* CaNi2B2 (C2/c, #15): MACE-MPA-0 (machine-learned potential) formation energy -0.38 eV atom⁻¹
* CsNiH (Cmcm, #63): DFT-PBEsol formation energy 0.07 eV atom⁻¹
* InBPSb (R3m): vdW-DF3-opt2 (remark: doubtful: it includes the strain energy of another functional's geometry) formation energy 0.22 eV atom⁻¹
* Y2IrGa3 (Cm, #8): hybrid DFT (HSE06) (remark: doubtful: it includes the strain energy of another functional's geometry) formation energy -0.86 eV atom⁻¹
* CuMg3Zn2 (Amm2, #38): vdW-DF3-opt2 formation energy -0.08 eV atom⁻¹
* ScZrPd6 (P4/mmm, #123): DFT-PBEsol formation energy -0.88 eV atom⁻¹
* VMo4 (R-3m, #166): RPA@r2SCAN formation energy -0.11 eV atom⁻¹
* Rb2AuCuSe2 (C2/m, #12): rev-vdW-DF2 formation energy -0.70 eV atom⁻¹
* Co7Au (Fm-3m, #225): DFT (LDA) formation energy 0.15 eV atom⁻¹
* Zr2MoRu (Fm-3m): DFT (LDA) formation energy -0.28 eV atom⁻¹
* Ga4AlAs2Sb3 (Cm, #8): PBEsol+D3(BJ) (remark: doubtful: it includes the strain energy of another functional's geometry) formation energy -0.13 eV atom⁻¹
* Rb2Zn2AsSb (P-6m2, #187): GAM formation energy -0.23 eV atom⁻¹
* Ti6PdIn (Pm-3): DFT (r2SCAN) formation energy -0.25 eV atom⁻¹
* RhSc3S6 (R-3, #148): PET-OMat-S (machine-learned potential) formation energy -1.48 eV atom⁻¹
* TiCuGeSi (P4/nmm, #129): MS-B86bl formation energy -0.40 eV atom⁻¹
* La2TeSeHF (Imm2, #44): hybrid DFT (HSE06) formation energy -2.34 eV atom⁻¹
* VPtSi (P6_3/mmc, #194): DFT (r2SCAN) formation energy -0.65 eV atom⁻¹
* HgMn3S2Te2 (R3m, #160): DFT (r2SCAN) (remark: not the ground state) formation energy -0.65 eV atom⁻¹
* SrMgZn2 (R3m, #160): DFT (r2SCAN) formation energy -0.16 eV atom⁻¹
* ZrPt3S3Se5 (Pm, #6): vdW-DF3-opt1 (remark: doubtful: it includes the strain energy of another functional's geometry) formation energy -0.65 eV atom⁻¹
* CaPdSi (P4/nmm, #129): DFT (r2SCAN) formation energy -0.72 eV atom⁻¹
* PbSn3Te3Se (Amm2, #38): hybrid DFT (HSE06) formation energy -0.34 eV atom⁻¹
* Ba4FeCuO6 (C2/m, #12): DFT-PBEsol formation energy -2.18 eV atom⁻¹
* Lu2VAsO8 (I-4m2, #119): r2SCAN+D3(BJ)-ATM formation energy -2.94 eV atom⁻¹